DFT results

[r2SCAN+SOC] trigonal Ga6RhY2 (P-3): density of states within about 0.4 eV of the Fermi level = 0.512 states/eV per atom
[BEEF-vdW] BiFrZn, slab cut parallel to the (11-20) plane, about 9 Å thick, with arsenic in place of the outermost bismuth: electron affinity = 2.77 eV
[BLYP] D019 WIr3 (P63/mmc), (0001) surface, 6.6 Å film: density of states within about 0.2 eV of the Fermi level = 0.803 states/eV per atom
[DFT-PBEsol] tetragonal Au3TiZn2 (110) (P4/mmm), 8.6 Å slab (remark: doubtful): spin polarisation near the Fermi level = 2.37 %
[PBEsol+DMFT] monoclinic Ge7Mn2Y3 (P2/m), neutral Ge monovacancy (site 3 of 4), simulation box of 24 atoms: largest lasting moment of a d shell in the paramagnet = 1.562 μB, largest instantaneous moment of a d shell = 2.472 μB
[r2SCAN+D3(BJ)-ATM] trigonal Ba7CaSr4 (10-10) (P-3m1), 17.5 Å slab (remark: doubtful: it includes the strain energy of another functional's geometry): surface energy = 0.45 J/m2
[DFT-r2SCAN] CuMgP2O7 (C2/c): computed band gap = 0.74 eV
[optPBE-vdW] tetragonal GaMg8 (I4/mmm), Sn substitutional on Ga, 1 of 8 replaced: density of states within about 0.4 eV of the Fermi level = 0.391 states/eV per atom
[r2SCAN+rVV10] tetragonal Al6CoIrNi4 (I4mm), neutral Co on the Ni site (site 1 of 4), relative to the pure elements, supercell of 24 atoms: formation energy = 0.09 eV
[vdW-DF-cx] orthorhombic In2O3Ti (100) (Pnma), 17.9 Å slab: electron affinity = 3.11 eV
[EV93] monoclinic HgMgSe4Zn2 (Cm), Ag substitutional on Hg, 1 of 4 replaced: computed widest gap near the Fermi level = 1.307 eV, computed gap between filled and empty levels = 0.000 eV
[DFT-PBEsol] rhombohedral B3Fe2Ru (R32): volume = 8.7 Å³/atom